Calculated properties

amorphous Ga-Zn mixed oxide with a molar Ga-to-Zn ratio of 2:1, O vacancy (charge +1; the missing O was bonded to 2 Ga and 2 Zn; nearest metals Ga at 1.8 Å, Zn at 2.1 Å, Ga at 2.4 Å, Zn at 2.5 Å and Ga at 3.4 Å)
functional: LAK on r2SCAN geometries
remark: not checked against measurements; a learned potential made the glass; this form is never the stable one in HSE06
overall ESR hyperfine broadening from In, Ga and H nuclei (standard deviation σ): 127.0 mT
overall ESR hyperfine broadening from In, Ga and H nuclei (standard deviation σ, single dominant nucleus excluded): 3.0 mT
effective fraction of the ~170-atom cell over which the spin is delocalised (participation ratio): 0.026

amorphous In-Ga mixed oxide with a molar In-to-Ga ratio of 1:1, O vacancy holding two H (charge +1; as H2; the missing O was bonded to 1 In and 2 Ga; nearest metals Ga at 1.8 Å, In at 2.1 Å, Ga at 3.0 Å, Ga at 3.0 Å and Ga at 3.2 Å)
functional: DFT (r2SCAN)
remark: not checked against measurements; a learned potential made the glass; it may ionize in a larger cell; this form is never the stable one in HSE06
overall ESR hyperfine broadening from In, Ga and H nuclei (standard deviation σ): 144.4 mT
overall ESR hyperfine broadening from In, Ga and H nuclei (standard deviation σ, single dominant nucleus excluded): 80.3 mT
effective fraction of the ~180-atom cell over which the spin is delocalised (participation ratio): 0.046